Mo3Si4 in I4/mmm, tetragonal, neutral silicon vacancy (V_Si) (10-fold site), 35-atom cell, Mo-rich growth conditions by PET-OMat-S (machine-learned potential) => E_f 1.90 eV
Ag2GeSSe2 in Cmc21, (100) surface, 6.1 Å film by HISS (remark: doubtful: this k-mesh is coarse for a metal) => valence band maximum below the vacuum level 6.45 eV
Hf3ZrC4 in P4/mmm by GGA-PBEsol => DOS within ~0.2 eV of EF 0.145 states/eV per atom
Sc4Al3N7 in C2/m, neutral Al vacancy (site 2 of 2), 42-atom cell, from the pure elements by HSE06 hybrid DFT (remark: doubtful: it includes the strain energy of another functional's geometry) => E_f 9.58 eV